Simulation summary

[HSE12] Cd3 Se4 Sn1 (#123), Se_Cd (q = 0) (site 1 of 2), 32-atom host supercell: electronic density of states near the Fermi level (within about 0.4 eV) = 0.051 states/eV per atom
[r2SCAN+SOC] D024 TiPt3 (P63/mmc), Cu substituting for Pt (site 2 of 2), 1 in 24 (remark: doubtful: it includes the strain energy of another functional's geometry): energy of substitution = 0.63 eV
[r2SCAN meta-GGA] Ni3 Ta1 (#194), V_Ta (q = 0), 24-atom host supercell: average outward relaxation of the first-neighbor shell around the defect = -0.022 Å, max. displacement of host atoms = 0.044 Å
[DFT (PBEsol)] V8Cr (I4/mmm): minimum optical phonon frequency ω_min at the Γ point (imaginary modes negative) = 161.0 1/cm